First-principles data

According to r2SCAN, orthorhombic HoNiC2 (holmium nickel carbide) in Amm2, No. 38 has a photon-energy span of the hyperbolic band of 0.70 eV, a chroma C* of 10, a perceptual lightness L* of 69.5, an a* value of 3, a CIELAB b* of 9 and a minimum principal-axis plasma energy ħω_p,min of 1.93 eV.
According to r2SCAN, orthorhombic V2Si (vanadium silicide) in Pnma, No. 62 has a photon-energy span of the hyperbolic band of 0.00 eV, a chroma C* of 3, a perceptual lightness L* of 79, an a* value of 0.00, a CIELAB b* of 3 and a minimum principal-axis plasma energy ħω_p,min of 1.43 eV.
At the r2SCAN level, Fe2CoSn3 in Cmmm shows a photon-energy span of the hyperbolic band of 0.00 eV, a chroma C* of 3, a perceptual lightness L* of 77.1, an a* value of 1, a CIELAB b* of 3 and a minimum principal-axis plasma energy ħω_p,min of 4.78 eV.
At the r2SCAN+rVV10 level, trigonal TiTeS in P3m1, No. 156 shows a photon-energy span of the hyperbolic band of 0.00 eV, a chroma C* of 9, a perceptual lightness L* of 70, an a* value of -7, a CIELAB b* of 5 and a minimum principal-axis plasma energy ħω_p,min of 0.56 eV.
According to r2SCAN, LaCu3Al2 in Cmmm has a photon-energy span of the hyperbolic band of 0.00 eV, a chroma C* of 1, a perceptual lightness L* of 78.9, an a* value of 0.00, a CIELAB b* of -1 and a minimum principal-axis plasma energy ħω_p,min of 4.63 eV.
At the r2SCAN+rVV10 level, rhombohedral Y5Bi4Se (yttrium bismuth selenide) in R-3m, No. 166 shows a photon-energy span of the hyperbolic band of 0.13 eV, a chroma C* of 2, a perceptual lightness L* of 69, an a* value of -1, a CIELAB b* of -2 and a minimum principal-axis plasma energy ħω_p,min of 1.62 eV.
According to r2SCAN, tetragonal Ni5InAs (nickel indium arsenide) in P4/mmm, No. 123 has a photon-energy span of the hyperbolic band of 0.00 eV, a chroma C* of 8, a perceptual lightness L* of 82, an a* value of 0.00, a CIELAB b* of 8 and a minimum principal-axis plasma energy ħω_p,min of 2.66 eV.
At the r2SCAN level, Na2MgTl in P63/mmc shows a photon-energy span of the hyperbolic band of 0.00 eV, a chroma C* of 1, a perceptual lightness L* of 80.6, an a* value of -1, a CIELAB b* of 0.0 and a minimum principal-axis plasma energy ħω_p,min of 3.22 eV.
According to r2SCAN, tetragonal ZrTaN (zirconium tantalum nitride) in P4/nmm, No. 129 has a photon-energy span of the hyperbolic band of 0.00 eV, a chroma C* of 14, a perceptual lightness L* of 78.4, an a* value of 0.00, a CIELAB b* of 14 and a minimum principal-axis plasma energy ħω_p,min of 4.57 eV.
At the r2SCAN+rVV10 level, tetragonal BaNi2As2 in I4/mmm shows a photon-energy span of the hyperbolic band of 0.00 eV, a chroma C* of 8, a perceptual lightness L* of 66, an a* value of 3, a CIELAB b* of 7 and a minimum principal-axis plasma energy ħω_p,min of 2.84 eV.
According to r2SCAN, trigonal Zr2Te3 (zirconium telluride) in P-31c, No. 163 has a photon-energy span of the hyperbolic band of 0.09 eV, a chroma C* of 4, a perceptual lightness L* of 65, an a* value of 4, a CIELAB b* of 1 and a minimum principal-axis plasma energy ħω_p,min of 0.75 eV.
At the r2SCAN level, tetragonal HgCd2 intermetallic in I4/mmm, No. 139 shows a photon-energy span of the hyperbolic band of 0.00 eV, a chroma C* of 5, a perceptual lightness L* of 91, an a* value of 0.00, a CIELAB b* of -4 and a minimum principal-axis plasma energy ħω_p,min of 7.95 eV.
According to r2SCAN, Ti5CoSb2 in I4/mcm has a photon-energy span of the hyperbolic band of 0.00 eV, a chroma C* of 3, a perceptual lightness L* of 77, an a* value of 0.00, a CIELAB b* of 3 and a minimum principal-axis plasma energy ħω_p,min of 1.90 eV.
At the r2SCAN+rVV10 level, trigonal In2Sb2Se5 in P-3m1, No. 164 shows a photon-energy span of the hyperbolic band of 0.00 eV, a chroma C* of 5, a perceptual lightness L* of 75, an a* value of 5, a CIELAB b* of 0.0 and a minimum principal-axis plasma energy ħω_p,min of 1.42 eV.
At the r2SCAN level, Ti3Zn2Al2 in Cmmm shows a photon-energy span of the hyperbolic band of 0.00 eV, a chroma C* of 4, a perceptual lightness L* of 78.2, an a* value of 0.00, a CIELAB b* of 4 and a minimum principal-axis plasma energy ħω_p,min of 1.44 eV.
According to r2SCAN, tetragonal SrIrIn5 intermetallic in P4/mmm, No. 123 has a photon-energy span of the hyperbolic band of 0.00 eV, a chroma C* of 2, a perceptual lightness L* of 83, an a* value of 0.00, a CIELAB b* of 2 and a minimum principal-axis plasma energy ħω_p,min of 4.53 eV.
At the r2SCAN+rVV10 level, orthorhombic Nb8Fe intermetallic in Fmmm, No. 69 shows a photon-energy span of the hyperbolic band of 0.00 eV, a chroma C* of 3, a perceptual lightness L* of 84, an a* value of 0.00, a CIELAB b* of 3 and a minimum principal-axis plasma energy ħω_p,min of 3.99 eV.
At the r2SCAN level, Cu5Au in Cmmm shows a photon-energy span of the hyperbolic band of 0.00 eV, a chroma C* of 9, a perceptual lightness L* of 85, an a* value of 0.00, a CIELAB b* of 9 and a minimum principal-axis plasma energy ħω_p,min of 7.96 eV.
According to r2SCAN, cubic zirconium carbide has a photon-energy span of the hyperbolic band of 0.00 eV, a chroma C* of 5, a perceptual lightness L* of 72, an a* value of 1, a CIELAB b* of 4.7 and a minimum principal-axis plasma energy ħω_p,min of 3.25 eV.
According to r2SCAN, rhombohedral BaSb3O6 in R-3, No. 148 has a photon-energy span of the hyperbolic band of 0.00 eV, a chroma C* of 5, a perceptual lightness L* of 40, an a* value of 5, a CIELAB b* of -1.3 and a total solar absorptance of a smooth, flat surface of 84 %.
At the r2SCAN+rVV10 level, tetragonal Nb5Sb4 (niobium antimonide) in I4/m, No. 87 shows a photon-energy span of the hyperbolic band of 0.00 eV, a chroma C* of 2, a perceptual lightness L* of 75, an a* value of 0.00, a CIELAB b* of 2 and a minimum principal-axis plasma energy ħω_p,min of 2.62 eV.
At the r2SCAN level, monoclinic Ti3ON in C2/m, No. 12 shows a photon-energy span of the hyperbolic band of 0.00 eV, a chroma C* of 1, a perceptual lightness L* of 81, an a* value of -1, a CIELAB b* of 1 and a minimum principal-axis plasma energy ħω_p,min of 2.18 eV.
At the r2SCAN level, cubic Zr4Zn2N (zirconium zinc nitride) in Fd-3m, No. 227 shows a photon-energy span of the hyperbolic band of 0.00 eV, a chroma C* of 2, a perceptual lightness L* of 77.2, an a* value of 1, a CIELAB b* of -1 and a minimum principal-axis plasma energy ħω_p,min of 1.69 eV.
At the r2SCAN level, Ca2Ag5 in Ibam shows a photon-energy span of the hyperbolic band of 0.00 eV, a chroma C* of 9, a perceptual lightness L* of 90, an a* value of -1, a CIELAB b* of 9 and a minimum principal-axis plasma energy ħω_p,min of 4.19 eV.